{"compound": "CaAl2Si2", "system": "(11-20) film, about 8 Å thick, with Y for the outermost Ca", "method": "GGA-PBE", "computed band gap [eV]": 0.00}
{"compound": "tetragonal Pb4SSe3", "space_group": "P4/mmm, #123", "system": "(110) slab, 15.1 Å thick", "method": "HSE", "computed band gap [eV]": 1.16}
{"compound": "rhombohedral YAlO3 (yttrium orthoaluminate)", "space_group": "R-3c, #167", "method": "GGA-PBEsol", "computed band gap [eV]": 4.99}
{"compound": "Ta2O5", "space_group": "Pmmn", "experiment": "Ta2O5 (phase not stated): band gap = 4.2 eV (300 K)", "method": "DFT-LDA", "computed band gap [eV]": 2.12}
{"compound": "zinc-blende AlP", "space_group": "F-43m", "system": "(110) surface, 11.6 Å film", "experiment": "bulk AlP (zincblende, F-43m): band gap = 2.45 eV (298 K, indirect)", "method": "HSE", "computed band gap [eV]": 1.94}
{"compound": "orthorhombic In3SbAs2", "space_group": "Cmc2_1, #36", "method": "GGA-PBE", "computed band gap [eV]": 0.00}
{"compound": "trigonal SnPt3S8", "space_group": "P-3m1, #164", "method": "HSE", "computed band gap [eV]": 0.84}
{"compound": "berndtite (tin disulfide)", "space_group": "P-3m1, #164", "system": "nanosheet, 4-layer-thick film", "experiment": "SnS2 (P-3m1): band gap = 2.27 eV (monolayer)", "method": "PBEsol+D3(BJ)", "computed band gap [eV]": 1.32}
{"compound": "monoclinic Ag10SbPS8", "space_group": "Cm, #8", "method": "PBE+rVV10L", "computed band gap [eV]": 0.72}
{"compound": "cubic BaLaFe2O6", "space_group": "Fm-3m, #225", "method": "HSEsol", "computed band gap [eV]": 0.00}
{"compound": "rhombohedral HfSiC2", "space_group": "R3m, #160", "system": "(11-20) slab, 8.2 Å thick", "method": "HSE06@PBE", "computed band gap [eV]": 1.45}
{"compound": "trigonal InGaBAs3", "space_group": "P3m1, #156", "system": "(11-20) slab, 3.9 Å thick", "method": "r²SCAN", "computed band gap [eV]": 1.81}